Calculated properties

GaAs5Se6Te3 (P3m1), +1.5% biaxial strain in the (0001) plane | r²SCAN+D3(BJ) | lattice constant a 3.916 Å | lattice constant c 27.75 Å | density 5.862 g/cm³ | mean distance to the nearest neighbour 2.699 Å | shortest distance from Te to its first shell of neighbours 2.937 Å | longest distance from Te to its first shell of neighbours 2.963 Å
SnPt4Se10 (C2/m), at 3 GPa | r²SCAN+D3(BJ) | lattice constant a 21.43 Å | lattice constant b 3.742 Å | lattice constant c 8.236 Å | density 9.083 g/cm³ | mean distance to the nearest neighbour 2.518 Å | mean distance from the Se site to its 3 nearest neighbours 2.541 Å
CeBr3 (P63/m) | DFT-PBEsol | lattice constant a 7.965 Å | lattice constant c 4.288 Å | density 5.354 g/cm³ | mean distance to the nearest neighbour 3.008 Å; vs lab value: a = 7.95, c = 4.44 Å (Y(OH)3 type), density = 5.18 g/cm³ (hexagonal, 298 K)
MnP-type MoAs | DFT-r2SCAN | lattice constant a 6.038 Å | lattice constant b 3.380 Å | lattice constant c 6.373 Å | density 8.724 g/cm³ | mean distance to the nearest neighbour 2.538 Å | shortest distance from Mo to its first shell of neighbours 2.538 Å
Cu2ZnSiS2Se2 (Fmm2), at 8 GPa | DFT-r2SCAN | lattice constant a 7.316 Å | lattice constant b 7.466 Å | lattice constant c 10.49 Å | density 5.132 g/cm³ | mean distance to the nearest neighbour 2.197 Å
Ba2AuN (Cmcm), -2% biaxial strain in the (001) plane | DFT-r2SCAN | lattice constant a 3.796 Å | lattice constant b 19.59 Å | lattice constant c 5.765 Å | density 7.524 g/cm³ | mean distance to the nearest neighbour 2.823 Å | shortest distance from N to its first shell of neighbours 2.659 Å
La4SnPbO10 (P2/m) | DFT-HSE06 | lattice constant a 6.589 Å | lattice constant b 3.416 Å | lattice constant c 9.790 Å | density 7.851 g/cm³ | mean distance to the nearest neighbour 2.237 Å | β of the conventional cell 91.08 °
Ba2Cu2Cd2Te5 (P-1) | DFT-PBEsol | lattice constant a 4.564 Å | lattice constant b 8.041 Å | lattice constant c 10.24 Å | density 6.317 g/cm³ | mean distance to the nearest neighbour 2.811 Å
CaTiP2O8 (C2/m), +3.6% biaxial strain in the (100) plane | DFT-r2SCAN | lattice constant a 7.827 Å | lattice constant b 5.418 Å | lattice constant c 7.258 Å | density 2.998 g/cm³ | mean distance to the nearest neighbour 1.629 Å | shortest distance from P to its first shell of neighbours 1.503 Å
C6H4ClNO (P2_1), -1% biaxial strain in the (100) plane | r²SCAN+D3(BJ) | lattice constant a 7.290 Å | lattice constant b 3.699 Å | lattice constant c 11.29 Å | density 1.589 g/cm³ | mean distance to the nearest neighbour 1.200 Å | shortest distance from N to its first shell of neighbours 1.220 Å
Pb2CdSnTe4 (R3m), -1.5% uniaxial strain along [0001] | DFT-HSE06 | lattice constant a 4.531 Å | lattice constant c 43.21 Å | density 7.495 g/cm³ | mean transverse strain 0.500 %
SbCl5 (P2_1/c), at 1 GPa | r²SCAN+D3(BJ) | lattice constant a 9.359 Å | lattice constant b 11.53 Å | lattice constant c 11.96 Å | density 3.245 g/cm³ | mean distance to the nearest neighbour 2.363 Å | shortest distance from Cl to its first shell of neighbours 2.312 Å
h-BN (P63/mmc) | r²SCAN+rVV10 | lattice constant a 2.501 Å | lattice constant c 6.531 Å | density 2.329 g/cm³ | mean distance to the nearest neighbour 1.444 Å | shortest distance from B to its first shell of neighbours 1.444 Å | longest distance from B to its first shell of neighbours 1.444 Å; vs lab value: a = 2.504, c = 6.674 Å (hexagonal, graphite-like), density = 2.18 g/cm³ (hexagonal (h-BN))
Ba2HfSTe2Se (Immm), +1.6% biaxial strain in the (010) plane | DFT-HSE06 | lattice constant a 5.045 Å | lattice constant b 5.160 Å | lattice constant c 17.81 Å | density 5.869 g/cm³ | mean distance to the nearest neighbour 2.916 Å | shortest distance from S to its first shell of neighbours 2.522 Å
Ni5Sn (Cmmm), +2% biaxial strain in the (001) plane | DFT-r2SCAN | lattice constant a 3.750 Å | lattice constant b 10.82 Å | lattice constant c 3.547 Å | density 9.507 g/cm³ | mean distance to the nearest neighbour 2.474 Å | shortest distance from Ni to its first shell of neighbours 2.422 Å
CoNi3GeSi3 (R3), +3% biaxial strain in the (0001) plane | DFT-r2SCAN | lattice constant a 6.528 Å | lattice constant c 7.560 Å | density 6.997 g/cm³ | mean distance to the nearest neighbour 2.351 Å | shortest distance from Ni to its first shell of neighbours 2.359 Å | longest distance from Ni to its first shell of neighbours 2.871 Å